With r2SCAN+rVV10, we obtain for a (0 0 1) slab of ordered Sr0.5Ca0.5I2 (space group P212121, no. 19) a surface formation energy of 0.29 J m-2.

With r2SCAN meta-GGA, we obtain for the (111) surface of Cu3PSe4 (space group I-42m) (remark: may be polar) a surface formation energy of 0.37 J m-2.